With r²SCAN+rVV10, we obtain for the reaction ZnEt2 → ZnEt* + Et* (dissociative adsorption) on AlN(10-10) clean surface (surface supercell of 0.93 nm²) a length of the new Zn-N bond in the product of 1.87 Å and a length of the new C-Al bond in the product of 2.01 Å.